Relaxed structures from a DFT study of trisilylamine adsorbed on a free monolayer of WSe2

They can include metastable forms and reference structures, such as a clean host or a free molecule. Learned potentials proposed many of the starting structures, and made any amorphous part.

A slab (H9NSe32Si3W16), relaxed in r2SCAN+rVV10 with the first atom held:
61
Lattice="13.1999 0 0 -6.5999 11.4314 0 0 0 24" pbc="T T F"
Se 1.65 0.953 5
Se 4.949 0.951 5.002
Se 8.248 0.953 5
Se 11.549 0.955 4.997
Se -0.001 3.812 5.004
Se 3.298 3.811 5.002
Se 6.6 3.811 5.002
Se 9.899 3.812 5.004
Se -1.651 6.668 5.007
Se 1.648 6.668 5.004
Se 4.949 6.667 5
Se 8.251 6.668 5.004
Se -3.299 9.525 5.004
Se -0.002 9.525 5.004
Se 3.297 9.525 4.997
Se 6.602 9.525 4.997
W 0 1.905 6.665
W 3.3 1.905 6.666
W 6.599 1.905 6.666
W 9.899 1.905 6.665
W -1.651 4.762 6.67
W 1.649 4.763 6.669
W 4.949 4.763 6.666
W 8.249 4.763 6.669
W -3.301 7.621 6.67
W 0 7.621 6.67
W 3.3 7.62 6.665
W 6.599 7.62 6.665
W -4.951 10.479 6.665
W -1.651 10.479 6.669
W 1.649 10.479 6.665
W 4.949 10.479 6.657
Se 11.549 0.948 8.324
Se 1.65 0.953 8.33
Se 4.949 0.953 8.332
Se 8.249 0.953 8.33
Se 0 3.807 8.334
Se 3.3 3.81 8.332
Se 6.598 3.81 8.332
Se 9.899 3.807 8.334
Se -1.651 6.668 8.335
Se 1.652 6.669 8.334
Se 4.949 6.668 8.33
Se 8.247 6.669 8.334
Se -3.303 9.528 8.334
Se 0.001 9.528 8.334
Se 3.303 9.528 8.324
Se 6.595 9.528 8.324
H -0.285 1.24 11.25
H 10.186 1.242 11.252
H 3.731 8.199 11.252
H 6.168 8.198 11.251
H -5.667 10.561 11.25
H 2.368 10.563 11.25
N 4.95 10.478 11.745
Si 4.95 8.744 11.899
Si 3.449 11.345 11.899
Si 6.452 11.344 11.898
H 0.223 0.126 13.322
H 9.678 0.126 13.323
H 4.951 8.317 13.324

A slab (H9NSe32Si3W16), relaxed in r2SCAN+rVV10 with the first atom held:
61
Lattice="13.1999 0 0 -6.5999 11.4314 0 0 0 24" pbc="T T F"
Se 1.65 0.953 5
Se 4.949 0.953 5.002
Se 8.248 0.953 5.001
Se 11.547 0.953 4.996
Se -0.002 3.813 4.996
Se 3.297 3.811 4.998
Se 6.598 3.81 4.998
Se 9.897 3.811 4.997
Se -1.652 6.673 5
Se 1.647 6.67 5.001
Se 4.946 6.67 4.998
Se 8.249 6.671 4.998
Se -3.302 9.529 5.002
Se -0.003 9.528 5.003
Se 3.296 9.527 5
Se 6.599 9.528 4.998
W -0.002 1.907 6.659
W 3.299 1.907 6.664
W 6.599 1.906 6.666
W 9.898 1.907 6.663
W -1.654 4.765 6.66
W 1.647 4.763 6.664
W 4.948 4.765 6.662
W 8.247 4.765 6.661
W -3.302 7.623 6.665
W -0.002 7.622 6.667
W 3.298 7.622 6.665
W 6.598 7.621 6.661
W -4.953 10.481 6.666
W -1.653 10.48 6.668
W 1.648 10.481 6.667
W 4.948 10.479 6.661
Se 1.647 0.959 8.329
Se 4.947 0.955 8.332
Se 8.251 0.955 8.332
Se 11.552 0.953 8.323
Se -0.007 3.81 8.323
Se 3.3 3.813 8.327
Se 6.598 3.813 8.328
Se 9.897 3.814 8.325
Se -1.653 6.668 8.33
Se 1.648 6.668 8.331
Se 4.949 6.669 8.328
Se 8.246 6.669 8.327
Se -3.304 9.528 8.333
Se -0.002 9.527 8.332
Se 3.3 9.528 8.331
Se 6.595 9.524 8.325
H 1.529 3.609 11.008
H 10.474 2.043 11.082
H -5.705 10.892 11.123
H 5.074 10.981 11.339
H -1.391 4.052 11.416
N -0.203 1.759 11.821
Si 12.965 0.023 11.9
Si 11.525 2.679 11.911
H 2.396 1.588 12.038
Si 1.303 2.593 12.065
H 11.021 2.782 13.306
H 6.477 10.964 13.299
H 1.32 3.291 13.378

A slab (H9NSe32Si3W16), relaxed in r2SCAN+rVV10 with the first atom held:
61
Lattice="13.1999 0 0 -6.5999 11.4314 0 0 0 24" pbc="T T F"
Se 1.65 0.953 5
Se 4.951 0.952 5.003
Se 8.25 0.954 5.005
Se 11.548 0.953 5.003
Se -0.001 3.812 5
Se 3.3 3.811 5
Se 6.601 3.81 5.003
Se 9.898 3.812 5.004
Se -1.651 6.67 5.002
Se 1.651 6.67 5
Se 4.951 6.67 5.001
Se 8.249 6.67 5.004
Se -3.299 9.526 5.004
Se 0.001 9.529 5.003
Se 3.301 9.529 5.004
Se 6.601 9.528 5.004
W -0.001 1.907 6.664
W 3.3 1.906 6.665
W 6.6 1.906 6.669
W 9.9 1.907 6.669
W -1.65 4.764 6.666
W 1.65 4.764 6.664
W 4.95 4.763 6.664
W 8.249 4.764 6.669
W -3.3 7.621 6.668
W 0.001 7.623 6.664
W 3.3 7.622 6.666
W 6.599 7.623 6.668
W -4.948 10.481 6.668
W -1.65 10.479 6.669
W 1.651 10.48 6.669
W 4.951 10.481 6.669
Se 1.648 0.959 8.328
Se 4.948 0.953 8.333
Se 8.25 0.954 8.334
Se 11.551 0.955 8.333
Se 0 3.812 8.329
Se 3.3 3.812 8.329
Se 6.598 3.812 8.333
Se 9.9 3.814 8.333
Se -1.646 6.669 8.329
Se 1.65 6.669 8.33
Se 4.947 6.665 8.328
Se 8.247 6.67 8.333
Se -3.299 9.524 8.333
Se 0 9.526 8.333
Se 3.302 9.526 8.333
Se 6.603 9.53 8.333
H -3.291 6.702 11.034
H 5.768 8.076 11.04
H -4.178 10.955 11.028
H 7.184 6.191 11.647
H -2.38 8.865 11.68
H 6.69 10.671 11.667
N 8.232 8.573 11.863
Si 6.806 7.588 11.98
Si -3.402 7.832 11.988
Si -5.106 10.3 11.981
H -4.781 10.788 13.347
H -3.148 7.306 13.355
H 6.231 7.609 13.35
